CoTb7I12 (R-3), at 300 K by r2SCAN+rVV10 => phonon thermal conductivity (κph) 0.68 W/mK, isotope-pure lattice thermal conductivity (LTC) 0.68 W/mK, κL at 100 nm grain size 0.50 W/mK, lattice heat diffusivity 0.62 mm²/s, isochoric heat capacity Cv 1.11 MJ/(m³ K), heat-capacity-weighted mean anharmonic linewidth relative to frequency (%) 2.1
Ge2O3 (R-3) by HSE06 => clamped-ion dielectric permittivity ε(∞) 3.92, refractive index (RI) 1.98, optical birefringence 0.090, reflectance R (hν < Eg) 0.108, electronic part of the polarisability (αel) 7.78 Å³ per formula unit
Al2Au2Sr (P4/nmm) by PBEsol + spin-orbit coupling => ΔSC 0.096 meV, λL 54 nm, ξ 860 nm, γ (with electron-phonon mass enhancement) 8.2 mJ/(K² mol of formula units), spin-summed density of states at the Fermi energy 0.46 per eV per atom, ωp 4.5 eV
Co2Ca3O6 (C2/c) by r2SCAN+U (remark: without LO-TO splitting) => top zone-centre optical mode 657 1/cm
Ho2O2(SO4) (holmium oxysulfate) (C2/c) by r2SCAN => constant-volume specific heat (Cv, 298 K) 0.341 J/g·K
Ba7Pd(BO3)6 (R-3) by r2SCAN + spin-orbit coupling (remark: The holes are so heavy that they may hop rather than move in bands, which the calculation assumes) => Seebeck tensor component Saa at 900 K without doping 1030 uV/K, c-axis Seebeck coefficient αc (undoped, T = 900 K) 1063 uV/K
RhBiSr3O6 (R-3c), at 600 K by r2SCAN => κL ∥ a (within one 100 nm grain) 1.4 W/mK, b-axis κph within one 100 nm crystallite 1.4 W/mK, lattice contribution to the thermal conductivity along c within one grain of size 100 nm 2.1 W/mK
Ba2Ge2Se5 (Pnma) by r2SCAN+rVV10 => barium phonon band centre 80 1/cm, germanium phonon band centre 169 1/cm, selenium phonon band centre 127 1/cm